| formula | symmetry | system | functional | remark | result | lab value |
|---|---|---|---|---|---|---|
| ZrTiO4 | P2/c | neutral O vacancy (next to 1 Ti and 2 Zr), 36-atom cell, from the pure elements | MACE-MPA-0 (machine-learned potential) | - | defect formation energy 5.41 eV | - |
| cubic Ag2 Al1 Li1 | Fm-3m | neutral silver vacancy, 32 atoms/cell | PBE | - | density of states within about 0.4 eV of the Fermi level 0.297 states/eV per atom | - |
| Ta3Ge2Si4 | C2 | (001) surface, 20.0 Å film | PBE | - | work function 4.32 eV | - |
| rhombohedral ordered PbHf<sub>0.5</sub>Zr<sub>0.5</sub>O<sub>3</sub> | R3m | - | SevenNet-0 (machine-learned potential) | - | bulk modulus 121 GPa | - |
| monoclinic ordered Sn<sub>0.5</sub>Ge<sub>0.5</sub>Se<sub>2</sub> | P2/m | - | PBE+D3(BJ) | - | lattice constant a 5.919 Å; lattice constant b 3.722 Å; lattice constant c 6.466 Å; density 5.913 g/cm³; mean distance to the nearest neighbour 2.620 Å; β of the conventional cell 90.04 ° | - |
| rhombohedral ordered In<sub>0.5</sub>Al<sub>0.5</sub>P<sub>0.5</sub>Sb<sub>0.5</sub> | R3m | (11-20) face, film thickness 8.5 Å | PBEsol | - | ionization potential 5.08 eV | - |
| trigonal ordered AlP<sub>0.5</sub>Sb<sub>0.5</sub> | P3m1 | (11-20) face, film thickness 14.3 Å | LDA | - | electron affinity 4.26 eV | - |
| trigonal ordered MoS<sub>1.5</sub>Te<sub>0.5</sub> | P3m1 | neutral molybdenum on the tellurium site, 24 atoms/cell | HSEsol | - | net spin moment of the cell 2 μB; largest spin moment on one atom 2.072 μB | - |
| triclinic platinum(II) iodide | P-1 | bismuth substitutional on platinum, 1 out of 12 | PBEsol | doubtful | substitution energy -0.12 eV | - |
| trigonal Mg2 S3 Zn1 | P-3m1 | aluminum substitutional on zinc, 1 out of 4 | PBEsol | doubtful | net spin moment of the cell 0.327 μB; largest spin moment on one atom 0.044 μB | - |
| Al | Fm-3m | (111) surface, 21.0 Å film | PBEsol | - | work function 4.08 eV | work function = 4.24 eV (fcc, single crystal, (111) face) |
| Ir1 V1 | - | (110)-oriented film, approximately 8 Å thick, with Rh on the outermost Ir sites | PBE | - | net moment 0.00 μB per atom | - |